Task: estimate the scalar-relativistic CCSD(T) result for an isolated neutral Na–Re atom pair (lowest electronic state found, head-on collision, by centre-of-mass energy) (remark: not checked against measurements; lacks spin-orbit coupling, which matters here).
Answer: distance of closest approach at 3 eV 1.949 Å, distance of closest approach at 10 eV 1.579 Å, distance of closest approach at 30 eV 1.287 Å and distance of closest approach at 100 eV 0.992 Å

Task: estimate the scalar-relativistic CCSD(T) result for an isolated neutral Mn–Cu atom pair (lowest electronic state found, head-on collision, by centre-of-mass energy) (remark: not checked against measurements; less sure, as one determinant describes the pair poorly).
Answer: distance of closest approach at 100 eV 0.946 Å and distance of closest approach at 1000 eV 0.523 Å

Task: estimate the scalar-relativistic ωB97M-V result for an isolated pair of neutral Ga and Ag atoms (lowest electronic state found, head-on collision, by centre-of-mass energy) (remark: not checked against measurements).
Answer: distance of closest approach at 1 eV 1.898 Å, distance of closest approach at 3 eV 1.786 Å, distance of closest approach at 10 eV 1.589 Å, distance of closest approach at 30 eV 1.366 Å, distance of closest approach at 100 eV 1.108 Å and distance of closest approach at 300 eV 0.867 Å

Q: What does scalar-relativistic CCSD(T) give for an isolated neutral Ar–Ni atom pair (lowest electronic state found, head-on collision, by centre-of-mass energy) (remark: not checked against measurements)?
A: The distance of closest approach at 1 eV is 2.022 Å, the distance of closest approach at 10 eV is 1.405 Å, the distance of closest approach at 30 eV is 1.168 Å, the distance of closest approach at 100 eV is 0.900 Å, the distance of closest approach at 300 eV is 0.693 Å and the distance of closest approach at 1000 eV is 0.4946 Å.

Q: What does scalar-relativistic MP2 give for an isolated neutral V–Au atom pair (lowest electronic state found, head-on collision, by centre-of-mass energy) (remark: not checked against measurements; less sure, as one determinant describes the pair poorly)?
A: The distance of closest approach at 10 eV is 1.567 Å.

Task: estimate the scalar-relativistic MP2 result for an isolated neutral Si–Hf atom pair (lowest electronic state found, head-on collision, by centre-of-mass energy) (remark: not checked against measurements; lacks spin-orbit coupling, which matters here; less sure, as one determinant describes the pair poorly).
Answer: distance of closest approach at 1 eV 1.798 Å, distance of closest approach at 3 eV 1.711 Å and distance of closest approach at 10 eV 1.531 Å

Task: estimate the scalar-relativistic ωB97M-V result for an isolated neutral Zn–Lu atom pair (lowest electronic state found, head-on collision, by centre-of-mass energy) (remark: not checked against measurements).
Answer: distance of closest approach at 1 eV 2.272 Å, distance of closest approach at 3 eV 2.029 Å, distance of closest approach at 10 eV 1.679 Å, distance of closest approach at 30 eV 1.381 Å, distance of closest approach at 100 eV 1.097 Å and distance of closest approach at 300 eV 0.864 Å

Q: What does scalar-relativistic PBE0 give for an isolated neutral O–Sr atom pair (lowest electronic state found, head-on collision, by centre-of-mass energy) (remark: not checked against measurements)?
A: The distance of closest approach at 1 eV is 1.426 Å, the distance of closest approach at 3 eV is 1.369 Å, the distance of closest approach at 10 eV is 1.236 Å, the distance of closest approach at 30 eV is 1.059 Å, the distance of closest approach at 100 eV is 0.844 Å and the distance of closest approach at 300 eV is 0.643 Å.